First-principles data

At the r²SCAN ΔSCF with a full core hole level, the O-bridged dimer F–Si(O)(O)–O–Si(O)–CH3 at an applied strain of +1% shows an O 1s binding energy shift of 0.03 eV and a Si 2p CLS (right atom) of 1.75 eV.
At the VASP (PBE, initial state) level, HO–Si(O)(O)–Si–F dimers at +0.5% strain shows an O 1s binding energy shift of -0.30 eV and a Si 2p CLS (right atom) of 0.62 eV.